## RbKSc2S4 in P-6m2
HSE06 results
computed minimum direct band gap: 3.71 eV
computed band gap with SOC: 2.81 eV